Computed values

compound; space group; theory; remark; computed energy gap [eV]; experiment
hexagonal Ga3Ir2Dy; No. 191; PBEsol; 4f levels left out; 0.00; -
rhombohedral ZrPbBa2O6; No. 148; HSE06; -; 3.77; -
orthorhombic ZnMgO2; No. 26; an optimally tuned hybrid with spin-orbit coupling; -; 5.05; Mg0.5Zn0.5O (alloy): band gap = 4.5 eV (film)
trigonal CaLi2NH; No. 156; HSE06; -; 2.86; -